Computed values

1. Ge in Fd-3m, Co on Ge's site at the perfect screw dislocation, Burgers vector 1/2⟨110⟩, line along ⟨110⟩, core structure: glide set, reconstructed with a double period, one defect per 16.1 Å of line: HSE06 on r2SCAN geometries (remark: the same calculation in r2SCAN missed its lab check in Si; an electronic state is unsure) binding energy to the dislocation (positive if they attract, charge 0) 0.99 eV, binding energy to the dislocation (positive if they attract, charge -1) 0.90 eV
2. SiC in F-43m, B on C's site at the C core of the Lomer edge dislocation, Burgers vector 1/2⟨110⟩, line along ⟨110⟩, glide plane (001), core structure: 5/7 ring, one defect per 12.3 Å of line: HSE06 on r2SCAN geometries (remark: the same calculation in r2SCAN missed its lab check in Si; the crystal between the cell's cores is strongly sheared) binding energy to the dislocation (positive if they attract, Fermi level at mid-gap, charge 0 at the core and -1 in the bulk) 1.09 eV, binding energy to the dislocation (positive if they attract, charge +1) 2.19 eV, binding energy to the dislocation (positive if they attract, charge 0) 1.53 eV, binding energy to the dislocation (positive if they attract, charge -1) 1.04 eV
3. AlSb (aluminium antimonide) in F-43m, cubic, O substituting for Sb at the Al core of a 30° Shockley partial, Burgers vector 1/6⟨112⟩, line along ⟨110⟩, glide plane (111), core structure: glide set, with its core atoms paired along the line, one defect per 17.5 Å of line: dielectric-dependent r2SCAN hybrid on r2SCAN geometries (remark: the same calculation in r2SCAN missed its lab check in Si; includes the potential of a charged line, which depends on the cell) binding energy to the dislocation (positive if they attract, Fermi level at mid-gap, charge +1 at the core and -1 in the bulk) 0.96 eV
4. BAs in F-43m, interstitial Li at the As core of the 30° Shockley partial, Burgers vector 1/6⟨112⟩, line along ⟨110⟩, glide plane (111), core structure: glide set, with its core atoms paired along the line, one defect per 13.5 Å of line: r2SCAN (remark: this method missed its lab check in Si; the core shifts or is rebuilt, so it depends on the defects' spacing; the clean dislocation would itself be charged; includes the potential of a charged line, which depends on the cell) binding energy to the dislocation (positive if they attract, Fermi level at mid-gap, charge -1 at the core and +1 in the bulk) 1.13 eV